DFT results

According to r²SCAN on HSE06 geometries, interstitial N next to interstitial N in wurtzite AlN (space group P6$_{3}$mc) (charge +1, spin 1/2, about C1 symmetry, nucleus: Al with 4 N at 1.85 to 1.88 Å, 2.91 Å from the atom with the most spin) (remark: the isotropic part lacks core polarization) has an a$_{iso}$(²⁷Al) of 19.3 MHz and a b(²⁷Al) = (A$_{∥}$ − A$_{iso}$)/2 of 2.23 MHz.
According to r²SCAN on HSE06 geometries, Hf incorporated on the Al sublattice next to interstitial O in α-Al$_{2}$O$_{3}$ (space group R-3c) (charge 0, spin 1/2, about C1 symmetry, nucleus: Al with 7 O at 1.88 to 2.12 Å, 1.98 Å from the atom with the most spin) (remark: this charge is never the stable one; the isotropic part lacks core polarization) has an a$_{iso}$(²⁷Al) of -22.2 MHz and a b(²⁷Al) = (A$_{∥}$ − A$_{iso}$)/2 of -0.84 MHz.